First-principles data

We ran r2SCAN meta-GGA on ZnSc₂Ge (space group Amm2) and found that its volume per atom is 19.4 Å³ per atom.